Calculated properties

With binary-encounter-Bethe (BEB) theory on Hartree-Fock orbitals with an ωB97M-V threshold, we obtain for gaseous YOCl (name: chlorooxoyttrium) (remark: not checked against measurements; Hartree-Fock's electronic state may differ from DFT's) a rate coefficient for ionization by electron impact (Maxwell–Boltzmann distribution, k_BT_e = 2 eV) of 3.6e-16 m³/s, a rate coefficient for ionization by electron impact (Maxwell–Boltzmann distribution, k_BT_e = 3 eV) of 2.8e-15 m³/s, a rate coefficient for ionization by electron impact (Maxwell–Boltzmann distribution, k_BT_e = 5 eV) of 1.7e-14 m³/s and a rate coefficient for ionization by electron impact (Maxwell–Boltzmann distribution, k_BT_e = 10 eV) of 7.7e-14 m³/s.
With binary-encounter-Bethe (BEB) theory on Hartree-Fock orbitals with an ωB97M-V threshold, we obtain for gaseous FSO3H (name: fluorosulfonic acid) (remark: not checked against measurements) a rate coefficient for ionization by electron impact (Maxwell–Boltzmann distribution, k_BT_e = 2 eV) of 2.1e-17 m³/s, a rate coefficient for ionization by electron impact (Maxwell–Boltzmann distribution, k_BT_e = 3 eV) of 3.1e-16 m³/s, a rate coefficient for ionization by electron impact (Maxwell–Boltzmann distribution, k_BT_e = 5 eV) of 3.5e-15 m³/s and a rate coefficient for ionization by electron impact (Maxwell–Boltzmann distribution, k_BT_e = 10 eV) of 2.8e-14 m³/s.
Calculations on gaseous SiCl2I (name: dichloroiodosilyl radical) with binary-encounter-Bethe (BEB) theory on Hartree-Fock orbitals with an ωB97M-V threshold (remark: not checked against measurements) yield a rate coefficient for ionization by electron impact (Maxwell–Boltzmann distribution, k_BT_e = 2 eV) of 4.8e-16 m³/s, a rate coefficient for ionization by electron impact (Maxwell–Boltzmann distribution, k_BT_e = 3 eV) of 3.6e-15 m³/s, a rate coefficient for ionization by electron impact (Maxwell–Boltzmann distribution, k_BT_e = 5 eV) of 2.2e-14 m³/s and a rate coefficient for ionization by electron impact (Maxwell–Boltzmann distribution, k_BT_e = 10 eV) of 1.1e-13 m³/s.
With binary-encounter-Bethe (BEB) theory on Hartree-Fock orbitals with an ωB97M-V threshold, we obtain for gaseous Sn(acac)2 (name: bis(acetylacetonato)tin) (remark: not checked against measurements) a rate coefficient for ionization by electron impact (Maxwell–Boltzmann distribution, k_BT_e = 2 eV) of 8.9e-16 m³/s, a rate coefficient for ionization by electron impact (Maxwell–Boltzmann distribution, k_BT_e = 3 eV) of 6.2e-15 m³/s, a rate coefficient for ionization by electron impact (Maxwell–Boltzmann distribution, k_BT_e = 5 eV) of 3.8e-14 m³/s and a rate coefficient for ionization by electron impact (Maxwell–Boltzmann distribution, k_BT_e = 10 eV) of 2e-13 m³/s.
With binary-encounter-Bethe (BEB) theory on Hartree-Fock orbitals with an ωB97M-V threshold, we obtain for gaseous TeOBr2 (name: dibromooxotellurium) (remark: not checked against measurements) a rate coefficient for ionization by electron impact (Maxwell–Boltzmann distribution, k_BT_e = 2 eV) of 2.8e-16 m³/s, a rate coefficient for ionization by electron impact (Maxwell–Boltzmann distribution, k_BT_e = 3 eV) of 2.5e-15 m³/s, a rate coefficient for ionization by electron impact (Maxwell–Boltzmann distribution, k_BT_e = 5 eV) of 1.7e-14 m³/s and a rate coefficient for ionization by electron impact (Maxwell–Boltzmann distribution, k_BT_e = 10 eV) of 9.1e-14 m³/s.
Calculations on gaseous Sc(OMe)2 (name: dimethoxoscandium) with binary-encounter-Bethe (BEB) theory on Hartree-Fock orbitals with an ωB97M-V threshold (remark: not checked against measurements; Hartree-Fock's electronic state may differ from DFT's) yield a rate coefficient for ionization by electron impact (Maxwell–Boltzmann distribution, k_BT_e = 2 eV) of 1.8e-15 m³/s, a rate coefficient for ionization by electron impact (Maxwell–Boltzmann distribution, k_BT_e = 3 eV) of 6.8e-15 m³/s, a rate coefficient for ionization by electron impact (Maxwell–Boltzmann distribution, k_BT_e = 5 eV) of 2.6e-14 m³/s and a rate coefficient for ionization by electron impact (Maxwell–Boltzmann distribution, k_BT_e = 10 eV) of 1e-13 m³/s.
With binary-encounter-Bethe (BEB) theory on Hartree-Fock orbitals with an ωB97M-V threshold, we obtain for gaseous RuI(CO)4 (name: tetracarbonyliodoruthenium) (remark: not checked against measurements; Hartree-Fock's electronic state may differ from DFT's) a rate coefficient for ionization by electron impact (Maxwell–Boltzmann distribution, k_BT_e = 2 eV) of 8.8e-16 m³/s, a rate coefficient for ionization by electron impact (Maxwell–Boltzmann distribution, k_BT_e = 3 eV) of 5.5e-15 m³/s, a rate coefficient for ionization by electron impact (Maxwell–Boltzmann distribution, k_BT_e = 5 eV) of 2.9e-14 m³/s and a rate coefficient for ionization by electron impact (Maxwell–Boltzmann distribution, k_BT_e = 10 eV) of 1.3e-13 m³/s.
Calculations on gaseous GeH2Me (name: dihydrido(methyl)germanium) with binary-encounter-Bethe (BEB) theory on Hartree-Fock orbitals with an ωB97M-V threshold (remark: not checked against measurements) yield a rate coefficient for ionization by electron impact (Maxwell–Boltzmann distribution, k_BT_e = 2 eV) of 4.1e-16 m³/s, a rate coefficient for ionization by electron impact (Maxwell–Boltzmann distribution, k_BT_e = 3 eV) of 2.5e-15 m³/s, a rate coefficient for ionization by electron impact (Maxwell–Boltzmann distribution, k_BT_e = 5 eV) of 1.3e-14 m³/s and a rate coefficient for ionization by electron impact (Maxwell–Boltzmann distribution, k_BT_e = 10 eV) of 6.1e-14 m³/s.
Calculations on gaseous SiF3(StBu) (name: (tert-butanethiolato)trifluorosilane) with binary-encounter-Bethe (BEB) theory on Hartree-Fock orbitals with an ωB97M-V threshold (remark: not checked against measurements) yield a rate coefficient for ionization by electron impact (Maxwell–Boltzmann distribution, k_BT_e = 2 eV) of 2.5e-16 m³/s, a rate coefficient for ionization by electron impact (Maxwell–Boltzmann distribution, k_BT_e = 3 eV) of 2.2e-15 m³/s, a rate coefficient for ionization by electron impact (Maxwell–Boltzmann distribution, k_BT_e = 5 eV) of 1.7e-14 m³/s and a rate coefficient for ionization by electron impact (Maxwell–Boltzmann distribution, k_BT_e = 10 eV) of 1e-13 m³/s.
With binary-encounter-Bethe (BEB) theory on Hartree-Fock orbitals with an ωB97M-V threshold, we obtain for gaseous AlCl3(py) (name: trichloro(pyridine)aluminium) (remark: not checked against measurements) a rate coefficient for ionization by electron impact (Maxwell–Boltzmann distribution, k_BT_e = 2 eV) of 3.8e-16 m³/s, a rate coefficient for ionization by electron impact (Maxwell–Boltzmann distribution, k_BT_e = 3 eV) of 3.7e-15 m³/s, a rate coefficient for ionization by electron impact (Maxwell–Boltzmann distribution, k_BT_e = 5 eV) of 2.7e-14 m³/s and a rate coefficient for ionization by electron impact (Maxwell–Boltzmann distribution, k_BT_e = 10 eV) of 1.5e-13 m³/s.
Calculations on gaseous Zr(OMe)4(CO) (name: carbonyltetramethoxozirconium) with binary-encounter-Bethe (BEB) theory on Hartree-Fock orbitals with an ωB97M-V threshold (remark: not checked against measurements; Hartree-Fock's electronic state may differ from DFT's) yield a rate coefficient for ionization by electron impact (Maxwell–Boltzmann distribution, k_BT_e = 2 eV) of 4.7e-16 m³/s, a rate coefficient for ionization by electron impact (Maxwell–Boltzmann distribution, k_BT_e = 3 eV) of 3.8e-15 m³/s, a rate coefficient for ionization by electron impact (Maxwell–Boltzmann distribution, k_BT_e = 5 eV) of 2.6e-14 m³/s and a rate coefficient for ionization by electron impact (Maxwell–Boltzmann distribution, k_BT_e = 10 eV) of 1.5e-13 m³/s.
Calculations on gaseous B(CF3) (name: (trifluoromethyl)boron) with binary-encounter-Bethe (BEB) theory on Hartree-Fock orbitals with an ωB97M-V threshold (remark: not checked against measurements) yield a rate coefficient for ionization by electron impact (Maxwell–Boltzmann distribution, k_BT_e = 2 eV) of 9.2e-17 m³/s, a rate coefficient for ionization by electron impact (Maxwell–Boltzmann distribution, k_BT_e = 3 eV) of 7.4e-16 m³/s, a rate coefficient for ionization by electron impact (Maxwell–Boltzmann distribution, k_BT_e = 5 eV) of 5e-15 m³/s and a rate coefficient for ionization by electron impact (Maxwell–Boltzmann distribution, k_BT_e = 10 eV) of 2.9e-14 m³/s.
With binary-encounter-Bethe (BEB) theory on Hartree-Fock orbitals with an ωB97M-V threshold, we obtain for gaseous SeHI (name: hydridoiodoselenium) (remark: not checked against measurements) a rate coefficient for ionization by electron impact (Maxwell–Boltzmann distribution, k_BT_e = 2 eV) of 5.6e-16 m³/s, a rate coefficient for ionization by electron impact (Maxwell–Boltzmann distribution, k_BT_e = 3 eV) of 3.8e-15 m³/s, a rate coefficient for ionization by electron impact (Maxwell–Boltzmann distribution, k_BT_e = 5 eV) of 2.1e-14 m³/s and a rate coefficient for ionization by electron impact (Maxwell–Boltzmann distribution, k_BT_e = 10 eV) of 8.9e-14 m³/s.
With binary-encounter-Bethe (BEB) theory on Hartree-Fock orbitals with an ωB97M-V threshold, we obtain for gaseous SiF2(NH2)2 (name: diaminodifluorosilane) (remark: not checked against measurements) a rate coefficient for ionization by electron impact (Maxwell–Boltzmann distribution, k_BT_e = 2 eV) of 1.3e-16 m³/s, a rate coefficient for ionization by electron impact (Maxwell–Boltzmann distribution, k_BT_e = 3 eV) of 1.1e-15 m³/s, a rate coefficient for ionization by electron impact (Maxwell–Boltzmann distribution, k_BT_e = 5 eV) of 8e-15 m³/s and a rate coefficient for ionization by electron impact (Maxwell–Boltzmann distribution, k_BT_e = 10 eV) of 4.8e-14 m³/s.
Calculations on gaseous MgMeCl (name: chloro(methyl)magnesium) with binary-encounter-Bethe (BEB) theory on Hartree-Fock orbitals with an ωB97M-V threshold (remark: not checked against measurements) yield a rate coefficient for ionization by electron impact (Maxwell–Boltzmann distribution, k_BT_e = 2 eV) of 2.5e-16 m³/s, a rate coefficient for ionization by electron impact (Maxwell–Boltzmann distribution, k_BT_e = 3 eV) of 2.2e-15 m³/s, a rate coefficient for ionization by electron impact (Maxwell–Boltzmann distribution, k_BT_e = 5 eV) of 1.4e-14 m³/s and a rate coefficient for ionization by electron impact (Maxwell–Boltzmann distribution, k_BT_e = 10 eV) of 7.1e-14 m³/s.
With binary-encounter-Bethe (BEB) theory on Hartree-Fock orbitals with an ωB97M-V threshold, we obtain for gaseous Cr(CO)2 (name: dicarbonylchromium) (remark: not checked against measurements; Hartree-Fock's electronic state may differ from DFT's; spin-contaminated) a rate coefficient for ionization by electron impact (Maxwell–Boltzmann distribution, k_BT_e = 2 eV) of 1.1e-15 m³/s, a rate coefficient for ionization by electron impact (Maxwell–Boltzmann distribution, k_BT_e = 3 eV) of 4.3e-15 m³/s, a rate coefficient for ionization by electron impact (Maxwell–Boltzmann distribution, k_BT_e = 5 eV) of 1.7e-14 m³/s and a rate coefficient for ionization by electron impact (Maxwell–Boltzmann distribution, k_BT_e = 10 eV) of 6.8e-14 m³/s.